DFT results

compound, case, method, remark, equivalent sphere diameter above which it is more stable than the rutile (P42/mnm) phase (at that phase's density) [nm]
Wulff-shaped particle of brookite (Pbca) TiO2, "bare, from bulk and surface energies alone", r2SCAN+rVV10, "this method missed its lab check; probably wrong, as the bulk phases come out in the wrong order", 6.2